Simulation summary

Task: estimate the HSE06 ΔSCF on r²SCAN+rVV10 geometries result for a surface Ge atom (bonded to 3 Ge, and to F of the adsorbate; 0.7 Å below the adsorbate-free surface's top heavy atom) beside intact adsorbed WF6 on unpassivated germanium (100) in the p(2×2) tilted-dimer structure (adsorbed at a surface density of 0.78 × 10¹⁴ per cm²) (remark: its lab check passed, but had no case like this; partly dissociated, with a bond stretched by over 18%; a 3p hole stands in for the 3d one).
Answer: BE(Ge 3d5/2) relative to E_vac of the surface prior to adsorption (single-line experimental calibration) 34.35 eV and Ge 3d5/2 binding energy shift relative to the substrate peak 0.53 eV